First-principles data

We ran vdW-DF2 on Pt$_{4}$Cu$_{3}$Al (I4/mmm, No. 139) and found that its electronic density of states near the Fermi level (within about 0.2 eV) is 0.395 states/eV per atom.

We ran LDA on HfV2SSe5 (P3m1) and found that its electronic density of states near the Fermi level (within about 0.2 eV) is 0.650 states/eV per atom, its spin polarisation near the Fermi level is 23.93 % and its max. atomic spin moment m$_{s}$ is 1.006 μB.

When Co$_{3}$NiAl$_{4}$ (P3m1, No. 156) is calculated with PBEsol, the electronic density of states near the Fermi level (within about 0.2 eV) is 0.920 states/eV per atom, the spin polarisation near the Fermi level is -41.01 % and the max. atomic spin moment m$_{s}$ is 1.345 μB.

We ran LDA on GaBNSb (Cmm2) (on the lattice of GaBNAs) and found that its electronic density of states near the Fermi level (within about 0.2 eV) is 0.112 states/eV per atom.

When PdNi$_{3}$B$_{2}$ (Fmm2, No. 42) (-2% strain applied along the [100] axis) is calculated with BEEF-vdW, the electronic density of states near the Fermi level (within about 0.2 eV) is 0.621 states/eV per atom, the E$_{strained}$ − E$_{unstrained}$ is 2.893 meV per atom and the uniaxial tensile stress (negative in compression) is -4.479 GPa.

When CoAu$_{2}$CuIn (P3m1, No. 156) is calculated with PBEsol, the electronic density of states near the Fermi level (within about 0.2 eV) is 0.871 states/eV per atom, the spin polarisation near the Fermi level is -47.35 % and the max. atomic spin moment m$_{s}$ is 1.129 μB.

When delta-TeSb$_{2}$ (at 1 GPa) is calculated with optB88-vdW, the electronic density of states near the Fermi level (within about 0.2 eV) is 0.068 states/eV per atom.

We ran rVV10 on LaCoGe (P4/nmm, No. 129) (-2.25% biaxial strain in (001), no Poisson relaxation) and found that its electronic density of states near the Fermi level (within about 0.2 eV) is 0.598 states/eV per atom, its spin polarisation near the Fermi level is 35.02 %, its max. atomic spin moment m$_{s}$ is 0.462 μB and its average in-plane stress (tensile positive) is -4.275 GPa.

We ran LDA on Y$_{3}$Ru$_{2}$Pb (P4/mmm, No. 123) and found that its electronic density of states near the Fermi level (within about 0.2 eV) is 0.583 states/eV per atom.

When La$_{6}$FeCoSn$_{2}$ (I4mm, No. 107) (-3% strain applied along the [100] axis) is calculated with PBEsol, the electronic density of states near the Fermi level (within about 0.2 eV) is 0.664 states/eV per atom, the E$_{strained}$ − E$_{unstrained}$ is 7.099 meV per atom and the uniaxial tensile stress (negative in compression) is -2.665 GPa.

In experiments on unstrained Co2MnGa (L21, Fm-3m), the ordered moment is 3 μB (for Mn). When Heusler Co$_{2}$MnGa (Fm-3m, No. 225) (+3.6% biaxial strain parallel to (001)) is calculated with AM05, the electronic density of states near the Fermi level (within about 0.2 eV) is 0.753 states/eV per atom, the mean magnitude of the group velocity on the Fermi surface is 1.664 10⁵ m/s, the spin polarisation near the Fermi level is 59.78 %, the max. atomic spin moment m$_{s}$ is 2.675 μB, the E$_{strained}$ − E$_{unstrained}$ is 21.94 meV per atom and the average in-plane stress (tensile positive) is 9.055 GPa.

We ran PBEsol on LaPtPdIn$_{2}$ (P4/nmm, No. 129) (applied [110]–[001] shear of +0.75%) (remark: doubtful) and found that its electronic density of states near the Fermi level (within about 0.2 eV) is 0.686 states/eV per atom.

We ran MVS on NbTiPt6 (P4/mmm) and found that its electronic density of states near the Fermi level (within about 0.2 eV) is 1.136 states/eV per atom.

When Co$_{4}$PtNi (P-6m2, No. 187) is calculated with PBEsol, the electronic density of states near the Fermi level (within about 0.2 eV) is 0.776 states/eV per atom, the spin polarisation near the Fermi level is -57.58 %, the Hill-averaged shear modulus G$_{H}$ is 116.7 GPa, the isotropic Young's modulus in the Voigt–Reuss–Hill (VRH) scheme is 301.3 GPa, the c$_{11}$ is 424.1 GPa and the c$_{12}$ is 168.7 GPa.

When unstrained UPSe (ZrSiS type, P4/nmm) is measured, the ordered moment is 1.4 μB (for U). We ran rMS-RPBEl on UPSe (P4/nmm) (+0.8% uniaxial strain along [001]) and found that its electronic density of states near the Fermi level (within about 0.2 eV) is 1.820 states/eV per atom, its spin polarisation near the Fermi level is 84.05 % and its max. atomic spin moment m$_{s}$ is 2.099 μB.

We ran WC on Ti$_{3}$MoAl$_{2}$ (P4/mmm, No. 123) and found that its electronic density of states near the Fermi level (within about 0.2 eV) is 0.655 states/eV per atom.